{"formula": "Heusler SnZrNi2", "case": "cell and coordinates from the r²SCAN meta-GGA", "xc": "HSE06 + Boltzmann transport with a constant mean free path", "remark": "the same calculation in r2SCAN missed its lab check", "ordinary weak-field Hall coefficient at 295 K (negative if electron-like) [×10⁻¹⁰ m³/C]": 3.86}
{"formula": "InGaZnO4 in the amorphous phase", "case": "In atom (bonded to 5 O at 2.07 to 2.18 Å), undefected host, quenched structure no. 2", "xc": "HSE06 on r2SCAN geometries", "remark": "such values missed their lab check, which had only other elements; a learned potential made the glass", "quadrupole coupling C_Q of ¹¹⁵In [MHz]": -170}
{"formula": "bare W(110)", "case": "reaction MoOCl4 → MoOCl3* + Cl* at a full inhibitor layer of butanethiol (bound by BuSH → C4H9* + S* + ½ H2; 2.7 per nm²), 1.48 nm² cell, gas at 10 Pa", "xc": "transition-state theory on r2SCAN+rVV10", "remark": "not checked against measurements; an unconfirmed saddle; the inhibitors move aside, over an unknown barrier; with estimated vibrations", "Arrhenius activation energy of the reaction from the adsorbed state (400 °C) [eV]": 0.45, "log10 of the prefactor of the reaction from the adsorbed state in s⁻¹ (400 °C)": 13.2, "log10 of the rate constant of the reaction from the adsorbed state in s⁻¹ (400 °C)": 9.8, "log10 of the reverse rate constant in s⁻¹ (400 °C)": 4.3, "log10 of the reaction probability per collision (400 °C)": 0.0}
{"formula": "CH3C(CH)O adsorbate on the Al/Rh-terminated RhAl(110) facet", "xc": "rev-vdW-DF2", "remark": "this method missed its lab check", "formation energy (against CH4(g), H2O(g) and H2(g)) [eV]": 2.54}
{"formula": "adsorbed HBr on a hydroxylated rutile SnO2(110) slab with 4.7 terminal OH and 4.7 bridging OH per square nanometre", "case": "0.78 intact molecules per nm²", "xc": "rev-vdW-DF2//r2SCAN+rVV10", "remark": "not checked against measurements; depends on the slab's thickness; at best metastable, as a reacted form is lower in r2SCAN+rVV10", "adsorption energy (negative if bound) [eV]": -0.29}
{"formula": "amorphous oxide with a metal composition of In:Ga:Zn = 1:2:1", "case": "Ga atom (bonded to 5 O; 3.09 Å from the defect) at an O vacancy holding one H (charge +1; as H on metal; the missing O was bonded to 1 In, 1 Ga and 1 Zn; nearest metals Ga at 1.8 Å, In at 2.1 Å, Zn at 2.5 Å, Ga at 2.8 Å and Zn at 3.4 Å)", "xc": "r2SCAN", "remark": "such values missed their lab check; a learned potential made the glass", "quadrupole coupling C_Q of ⁷¹Ga [MHz]": 8.2, "field-gradient asymmetry η": 0.12}
{"formula": "dried amorphous SiO2 surface exposing strained Si sites (free OH density 1.4 nm⁻²)", "case": "tetrakis(dimethylamido)hafnium adsorbed on a full inhibitor layer of butanethiol (bound by BuSH → C4H9S* + H*; 0.7 per nm²), in-plane cell area 1.45 nm²", "xc": "transition-state theory on optB88-vdW//r2SCAN+rVV10", "remark": "not checked against measurements; one patch of a glass that a learned potential made; the slab has a lower form; with estimated vibrations", "Arrhenius activation energy of molecular desorption (250 °C) [eV]": 2.05, "log10 of the rate constant of molecular desorption in s⁻¹ (150 °C)": 0.1, "log10 of the rate constant of molecular desorption in s⁻¹ (250 °C)": 4.7, "log10 of the rate constant of molecular desorption in s⁻¹ (350 °C)": 7.9}
{"formula": "aluminium (Al)", "sg": "Fm-3m, #225", "case": "90° Lomer dislocation, Burgers vector 1/2⟨110⟩, line along ⟨110⟩, glide plane (001), core structure: spread on (001), dipole array with cores 42 Å apart", "xc": "PBEsol", "remark": "not checked against measurements", "lowest change in an atom's Voronoi volume from the bulk (at the core) [%]": -4.0, "highest change in an atom's Voronoi volume from the bulk (at the core) [%]": 17.5}
{"formula": "Si dangling bond (backed by three O) near the interface of nitrided SiO2 on Si0.75Ge0.25(110) strained to Si", "case": "6.1 Å into the amorphous SiO2 from interface 1, total charge 0, reaction: Si• + H2 → Si-H + H", "xc": "HSE06 + transition-state theory with a kT/h prefactor", "remark": "one path at one site in one model; this method missed its lab check", "log10 of the zero-point-corrected forward rate per second (at 125 °C)": 8.6, "log10 of the zero-point-corrected forward rate per second (at 400 °C)": 10.6}
{"formula": "gas-phase reaction Ta(NEt2)5 + H2S → Ta(NEt2)4(SH) + HNEt2", "xc": "transition-state theory on ωB97M(2)//PBE0-D3(BJ)", "remark": "not checked against measurements; the barrier from the reactants' complex may be much higher", "log10 of the rate per molecule in s⁻¹ under 100 Pa of the co-reactant (200 °C)": -2.7, "log10 of the rate per molecule in s⁻¹ under 100 Pa of the co-reactant (300 °C)": -2.0, "log10 of the rate per molecule in s⁻¹ under 100 Pa of the co-reactant (400 °C)": -1.5}
{"formula": "adsorbed O atom (O_ad) on free-standing monolayer 1T-ZrS2", "xc": "r2SCAN+rVV10+SOC", "remark": "the same atoms are lower as another defect; an unsure charge correction; such values missed their lab check", "transition level above valence band (+2/+1) [eV]": -0.46, "transition level below conduction band (+2/+1) [eV]": 1.96, "transition level relative to the vacuum level (+2/+1) [eV]": -7.22}
{"formula": "butanal adsorbed on amorphous Si2N2O with 1.7 NH2, 3.4 OH and 3.4 NH per nm²", "case": "0.85 intact molecules per nm²", "xc": "RPBE-D3//r2SCAN+rVV10", "remark": "not checked against measurements; one small patch, and a learned potential made the glass; the surface is metastable, as it has a lower form", "adsorption energy (negative if bound) [eV]": -0.99}
{"formula": "clean TiN(100)", "case": "reaction [C6H13S]* + Ru(tmm)(CO)3 → [C6H13S]Ru(tmm)(CO)2* + CO (Ru(tmm)(CO)3 = tricarbonyl(trimethylenemethane)ruthenium) at a full inhibitor layer of hexanethiol (bound by HexSH → C6H13S* + ½ H2; 5.6 per nm²), less one molecule per cell,, in-plane cell area 1.78 nm²", "xc": "optB88-vdW//r2SCAN+rVV10", "remark": "not checked against measurements; a higher saddle may lie on the way; an unconfirmed saddle; its electronic state is in doubt; other bonds change too", "activation barrier (from the adsorbed state) [eV]": 3.10}
{"formula": "gaseous GeCl2(thf)⁻", "case": "doublet, in loosely held pieces, anion of: dichloro(tetrahydrofuran)germanium", "xc": "ωB97X-D3(BJ)", "zero-point energy [eV]": 3.281}
{"formula": "the gas-phase dissociative electron attachment e⁻ + CdI2 → CdI + I⁻", "xc": "r2SCAN-D4//ωB97X-D3(BJ)", "remark": "not checked against measurements", "thermochemical threshold energy at 0 K [eV]": -0.17}
{"formula": "AlYSi", "sg": "Cmcm, #63", "case": "crystal structure from r2SCAN, cell edges a, c, b in order of increasing length", "xc": "LAK", "ballistic conductance per area (across the (001) plane) [×10¹⁵ S/m²]": 0.368, "ballistic conductance per area (across the (100) plane) [×10¹⁵ S/m²]": 0.503, "ballistic conductance per area (across the (010) plane) [×10¹⁵ S/m²]": 0.260, "ballistic conductance per area (across the (110) plane) [×10¹⁵ S/m²]": 0.477, "ballistic conductance per area (across the (101) plane) [×10¹⁵ S/m²]": 0.452, "ballistic conductance per area (across the (011) plane) [×10¹⁵ S/m²]": 0.356}
{"formula": "Ru(0001), with a quarter layer of O in hcp hollows (2×2)", "case": "MoF6 adsorbed, 1.01 nm² cell", "xc": "r2SCAN+rVV10", "remark": "not checked against measurements", "molecular adsorption energy (negative if bound) [eV]": -1.28}
{"formula": "3-atom iridium nucleus on the surface of monolayer MoSe2", "case": "lowest-energy structure found, unreacted with the surface", "xc": "rev-vdW-DF2", "remark": "the same calculation in r2SCAN+rVV10 missed its lab check", "energy per atom relative to the bulk metal [eV]": 3.47, "binding energy per atom against free atoms (positive if bound) [eV]": 4.24}
{"formula": "an extra Ru atom in amorphous Ta2O5", "case": "charge 0, mean over cells", "xc": "r2SCAN", "remark": "a learned potential made the glass", "Bader charge of Ru (at the transition state of migration) [e]": 0.56, "net spin moment (at the transition state of migration) [μB]": 0, "distance from Ru to its nearest atom (at the transition state of migration) [Å]": 1.98, "strain energy of the glass (at the transition state of migration) [eV]": 2.47}
{"formula": "*Al(N(CH3)2)3I → *Al(N(CH3)2)2I + *N(CH3)2 on Al3Ta(110) (Al-terminated)", "xc": "optB88-vdW//rev-vdW-DF2", "remark": "this method puts whole depositions too far uphill", "reaction energy (each species adsorbed separately) [eV]": -1.06}
{"formula": "molecular O2 at an interstitial site in a-In-Zn-O (In:Zn atomic ratio 5:1)", "case": "at a void-edge site hosting molecular O2 (S = 1) at q = 0, neither O coordinated to a metal", "xc": "DD-PBE0", "remark": "a learned potential made the glass; not checked against measurements, and a related check on crystals missed; one site in one model; includes a lasting rearrangement of the glass", "effective correlation energy U [eV]": 0.10}
{"formula": "amorphous oxide with a metal composition of In:Ga:Zn = 3:1:2", "case": "Ga atom (bonded to 4 O; 3.67 Å from the defect) at interstitial H (charge +1; as a hydroxyl; nearest metals Zn at 2.5 Å, In at 2.5 Å, Zn at 2.7 Å, In at 2.8 Å and Ga at 3.5 Å)", "xc": "LAK on r2SCAN geometries", "remark": "such values missed their lab check; a learned potential made the glass; includes a lasting rearrangement of the glass", "quadrupole coupling C_Q of ⁷¹Ga [MHz]": 12.7}
{"formula": "fourth intermediate in the aqueous oxidation of the Si-Sn bond of SiF3-SnH3 (a cluster model of SiGeSn) by HO2⁻", "case": "3 further explicit waters, etchant at 1 mol/L, multistep oxidation; at this point: with the bond broken and a new group on the center", "xc": "ωB97M-V/SMD//B3LYP-D4", "intrinsic atomic orbital charge on the central Si [e]": 2.01, "intrinsic atomic orbital charge on the leaving Sn [e]": -0.15}
{"formula": "non-crystalline In-Ga oxide of metal composition In:Ga = 2:1", "case": "O atom (bonded to 2 In and 1 Ga; 3.40 Å from the defect) at an O vacancy holding two H (charge +2; as one H on metal and a hydroxyl; the missing O was bonded to 3 In and 1 Ga; nearest metals In at 2.1 Å, Ga at 2.1 Å, In at 2.4 Å, In at 2.6 Å and In at 3.3 Å)", "xc": "r2SCAN", "remark": "such values missed their lab check; a learned potential made the glass", "quadrupole coupling C_Q of ¹⁷O [MHz]": 4.16, "field-gradient asymmetry η": 0.35}